aqueous [WO(C6H4O2)(OH)(H2O)2], distorted octahedral, doublet, ligand bound by 2 phenolic O; ligand, in any protonation state: catecholate | ωB97M-V/SMD//B3LYP-D4 with no outer waters | net atomic charge of tungsten from intrinsic atomic orbitals: 1.90 e | intrinsic atomic orbital charge on the catecholate ligand: -1.08 e | average IAO charge per water ligand: 0.18 e | IAO fragment charge of the hydroxido ligand: -0.48 e | IAO partial charge on the oxo oxygen: -0.69 e | max q_IAO(H): 0.452 e